Calculated properties

beta-silicon nitride [P63/m, hexagonal], Y on the Si site (YSi), net spin 2 μB at charge +1 and 1 μB at charge 0
functional: DD-r²SCAN
remark: it has rearranged away from the named sites
mass-weighted displacement ΔQ between the charge states (+1/0): 1.42 amu^½ Å
largest displacement of an atom between the charge states (+1/0): 0.15 Å

Si(100)-(2×1):H with one H per dimer atom, reaction SiCl4 → SiCl3* + Cl* (opening one of the surface's Si-Si bonds), 1.18 nm² cell, gas at 10 Pa
functional: transition-state theory on r²SCAN+rVV10
remark: this method missed its lab check on sticking probabilities; other bonds change too; with estimated vibrations
log10 of the prefactor of the reaction from the adsorbed state in s⁻¹ (250 °C): 12.0
log10 of the rate constant of the reaction from the adsorbed state in s⁻¹ (250 °C): -8.2

transition structure for the gas-phase conversion of HfI4 and C6H5OH into Hf(OC6H5)I3 and HI, singlet path; second reactant: a molecular model of a phenolic hydroxyl; surface modeled: an oxidised carbon mask, or a resist
functional: ωB97X-D3(BJ)
H-I distance (forming bond): 1.73 Å
H-I Mayer bond order (forming bond): 0.73

gaseous ReOF4⁻, anion of: tetrafluorooxorhenium
functional: ωB97M-V//ωB97X-D3(BJ)
ground-state spin multiplicity: 1

Sc-substituted anatase TiO2 with 2 Sc on the Ti sublattice and 1 vacancy on the O sublattice per 12 f.u., lowest arrangement found, stress-free, space group P1, the ideal anatase cell's axes a ≤ b
functional: DFT-LDA
remark: the same calculation in PBEsol on the r2SCAN+rVV10 structure missed its lab check
optical permittivity along a: 6.04
optical permittivity along b: 5.54
optical permittivity along c: 5.54

amorphous InGaZnO_x (In/Ga/Zn molar ratio 3/1/1), Ga atom (neighbours O at 1.83, 1.83, 1.91 and 1.92 Å; H at 1.95 Å; nearest metal Ga at 3.04 Å; 1.95 Å from the defect) at interstitial H (charge 0; as H on metal; nearest metals In at 1.9 Å, Ga at 2.0 Å, Zn at 2.4 Å, In at 3.5 Å and Zn at 3.6 Å)
functional: HSE06 on r²SCAN geometries
remark: a learned potential made the glass; the structure isn't a minimum in HSE06; this form is never the stable one in HSE06
net s spin on the atom (in its PAW sphere): -0.008 electrons
net p spin on the atom (in its PAW sphere): 0.001 electrons
net d spin on the atom (in its PAW sphere): 0.017 electrons

polar orthorhombic (Pca21) Hf0.5Zr0.5O2 with Gd on 3.12% of the cation sites and Ta on 3.12% of the cation sites, stress-free, one quasi-random Hf15Zr15GdTaO64 cell
functional: DFT-LDA
remark: not checked against measurements
lattice constant a: 5.203 Å
lattice constant b: 5.005 Å
lattice constant c: 5.022 Å

reaction Cu(dmap)2* → Cu(CH3N(CH3)CH2C(CH3)O)(dmap)* + H* on Al-terminated θ-CuAl2(001) precovered with 15.9 Al per nm², 1.83 nm² cell, dmap: 1-dimethylamino-2-propoxide
functional: rev-vdW-DF2
remark: this method missed its lab check on clean surfaces' barriers
energy of the transition state relative to the gas-phase reactant: -2.83 eV
energy of the transition state less that on the clean surface, both relative to the gas: 0.51 eV

bare Ru(0001) surface, benzoic acid adsorbed, 1.01 nm² cell
functional: optB88-vdW//r²SCAN+rVV10
remark: not checked against measurements
molecular adsorption energy (negative if bound): -2.57 eV

gaseous B(vinyl)Cl2⁻, doublet, anion of: dichloro(vinyl)borane
functional: ωB97X-D3(BJ)
Hirshfeld charge on the B atom: -0.01 e
Hirshfeld charge on the vinyl ligand: -0.51 e
least positive Hirshfeld charge on one Cl atom: -0.25 e
most positive Hirshfeld charge on one Cl atom: -0.23 e
Hirshfeld spin population on the B atom: 0.33
Hirshfeld spin population on the vinyl ligand: 0.54

the gas-phase reaction AgCp + H2O → Ag(OH) + CpH
functional: transition-state theory on r²SCAN-D4//PBE0-D3(BJ)
remark: not checked against measurements; the saddle lies below the separated products; the barrier from the reactants' complex may be much higher
log10 of the rate per molecule in s⁻¹ under 100 Pa of the co-reactant (200 °C): -0.7
log10 of the rate per molecule in s⁻¹ under 100 Pa of the co-reactant (300 °C): 0.7
log10 of the rate per molecule in s⁻¹ under 100 Pa of the co-reactant (400 °C): 1.6

H at the Σ5 (310)[001] symmetric tilt grain boundary in fcc Cu, one solute atom per 0.81 nm²
functional: RPBE
remark: the same calculation in r2SCAN missed its lab check
segregation energy from an interstitial site in bulk Cu (negative if bound) (most stable site): -0.19 eV

IGZO (InGaZnO4) [P2/m, monoclinic], complex formed by Li on the Zn site and F on the O site (LiZn–FO), Ga and Zn ordered in rows, charge 0, on the O site with 1 Zn at 1.98 Å and 3 In at 2.15 to 2.17 Å
functional: r2SCAN meta-GGA
Bader charge of O (mean over 3 atoms 2.3 Å from the defect's centre): -1.33 e
Bader charge of In (one atom 2.9 Å from the defect's centre): 1.95 e
Bader charge of In (mean over 2 atoms 3.0 Å from the defect's centre): 1.95 e
Bader charge of O (one atom 3.2 Å from the defect's centre): -1.32 e
Bader charge of Zn (one atom 3.4 Å from the defect's centre): 1.33 e
Bader charge of O (one atom 3.6 Å from the defect's centre): -1.27 e

amorphous InGaZnO_x (In/Ga/Zn molar ratio 4/2/3), O atom (bonded to 2 In, 1 Ga and 1 Zn at 1.92 to 2.29 Å), defect-free, quenched sample 5
functional: r2SCAN meta-GGA
remark: such values missed their lab check; a learned potential made the glass
quadrupole coupling C_Q of ¹⁷O: 3.69 MHz
field-gradient asymmetry η: 0.34

wurtzite Al0.67Sc0.33N(0001) film sandwiched between two Mo(110) electrodes under short-circuit boundary conditions, 8 cation planes thick, ordered alloy with zigzag chains of the rarer cation, bcc Mo strained to fit the film, abrupt single-domain model, with 2/3 N added for each outermost cation at its top interface, polarized away from the top interface
functional: LDA on r²SCAN+rVV10 geometries
remark: not checked against measurements; an electrode reconstructed; includes any change in the interface's reconstruction
energy change from the stoichiometric interface (relative to N2 at 0 K, uncorrected): -1.09 eV per N added

pyrrolidine adsorbed on hydroxylated α-Al2O3(0001), with 15.3 bridging OH per nm², coverage 0.73 per nm², intact
functional: r²SCAN+rVV10
deformation energy of the surface: 0.05 eV
deformation energy of the adsorbate: 0.02 eV
interaction energy of the deformed adsorbate and surface: -0.76 eV
nonlocal dispersion term of the adsorption energy: -0.30 eV